Computed values

clean Si$_{0.5}$Ge$_{0.5}$(100)-p(2×2) with buckled dimers, surface Si atom (bonded to Si and 2 Ge, and to N of the adsorbate; 0.6 Å below the adsorbate-free surface's top heavy atom) beside intact adsorbed aniline, surface concentration Γ = 0.82 nm⁻² by HSE06 ΔSCF on r2SCAN+rVV10 geometries (remark: one random arrangement of the alloy) => binding energy E$_{b}$ of the silicon 2p3/2 level with respect to the vacuum level of the surface without adsorbates (calibrated to one measured line) 104.89 eV, Si 2p3/2 relative binding energy (substrate line set to zero) 0.67 eV
amorphous Si$_{3}$N$_{4}$ (F: 4.3 nm⁻², NH: 4.3 nm⁻²), surface Si atom (bonded to 3 N, and to C of the adsorbate; 2.2 Å below the adsorbate-free surface's top heavy atom) beside reacted CO (inserted into a surface Si-N bond), surface concentration Γ = 0.86 nm⁻² by PBEsol ΔSCF on r2SCAN+rVV10 geometries (remark: its lab check passed, but had no case like this; one small patch, and a learned potential made the glass; the surface is metastable, as it has a lower form; other products may be lower) => binding energy E$_{b}$ of the silicon 2p3/2 level with respect to the vacuum level of the surface without adsorbates (calibrated to one measured line) 106.24 eV, Si 2p3/2 relative binding energy (substrate line set to zero) -0.62 eV
clean NiSi(010) slab (Miller indices referred to the Pnma cell with b shortest), surface Si atom (bonded to 4 Ni and Si, and to N of the adsorbate; 0.2 Å above the adsorbate-free surface's top heavy atom) beside intact adsorbed SiMe3(NHSiMe3), surface concentration Γ = 0.44 nm⁻² by r2SCAN ΔSCF on r2SCAN+rVV10 geometries (remark: its lab check passed, but had no case like this; the thin slab distorts; the surface is metastable, as it has a lower form; at best metastable, as a reacted form is lower) => Si 2p3/2 core-level binding energy relative to E$_{F}$ (calibrated against one experimental peak) 99.98 eV, Si 2p3/2 relative binding energy (substrate line set to zero) 0.42 eV, initial-state component of the Si 2p3/2 binding energy shift with respect to the substrate line 0.41 eV, screening component of the substrate-referenced silicon 2p3/2 binding-energy shift 0.01 eV
bare C54-TiSi2(001), surface Si atom (bonded to 2 Si and 3 Ti, and to O and C of the adsorbate; level with the adsorbate-free surface's top heavy atom; one of 2 alike) beside intact adsorbed Mo(CO)6, coverage 0.64 per nm² by PBEsol ΔSCF on r2SCAN+rVV10 geometries (remark: its lab check passed, but had no case like this; the thin slab distorts; the surface is metastable, as it has a lower form; at best metastable, as a reacted form is lower) => Si 2p3/2 core-level binding energy relative to E$_{F}$ (calibrated against one experimental peak) 100.29 eV, Si 2p3/2 relative binding energy (substrate line set to zero) 1.13 eV
hydroxylated m-ZrO$_{2}$(-111) at a bridging OH coverage of 4.5 nm⁻², Si atom (bonded to 4 H, and to 2 O of the surface) of intact adsorbed SiH4, surface concentration Γ = 0.75 nm⁻² by r2SCAN ΔSCF on r2SCAN+rVV10 geometries (remark: its lab check passed, but had no case like this; a bond of the surface opens) => binding energy E$_{b}$ of the silicon 2p3/2 level with respect to the vacuum level of the surface without adsorbates (calibrated to one measured line) 105.22 eV